Simulation summary

When the reaction NiCp2 → NiC10H10* (in which the surface's Si-Si bond parts; NiCp2 = bis(cyclopentadienyl)nickel) on dimerized Si(100)-(2×1) surface saturated with one H atom per dimer atom (A = 1.18 nm² per cell) is calculated with r2SCAN+rVV10 (remark: its electronic state is in doubt), the C-Si distance at the transition state (a bond that the reaction forms, shorter of two) is 2.10 Å, the C-Si distance at the transition state (a bond that the reaction forms, longer of two) is 3.36 Å, the Si-Si distance at the transition state (a bond that the reaction breaks) is 3.14 Å and the lower bound on the transition state's imaginary frequency is 149 cm-1.